Formula, System, Functional, Shortest non-bonded adsorbate H to surface Ru distance [angstrom]
"SiMe2Cl2 adsorbed on Ru(0001), with a full layer of H in fcc hollows", associative (non-dissociative) adsorption at 0.99 nm⁻², r²SCAN+rVV10, 3.06